DFT results

1. C interstitial defect in the vicinity of the nitrided SiO2/4H-SiC{0001} polar-face interface, 0.6 Å into the amorphous SiO2 from interface 2, the C face, (000-1), of 4H-SiC against nitrided SiO2, bonded to 1 C + 3 Si at charge +2, bonded to 1 C + 2 Si at charge -4: HSE06 (remark: one site in one model; one charge is only metastable; includes a wider rearrangement of the stack; its rebonding leaves an atom further out short of a bond; the defect moves or rebonds away from this site; this method missed its lab check) position of the -1/-2 charge transition level relative to the valence-band maximum of 4H-SiC 3.87 eV, -1/-2 transition level below the CBM of 4H-SiC -0.73 eV, Fermi level above the amorphous SiO2 VBM at which charge states -1 and -2 have equal formation energy 6.14 eV, separation between the amorphous SiO2 conduction-band edge and the -1/-2 trap level, E_C − E_t 1.33 eV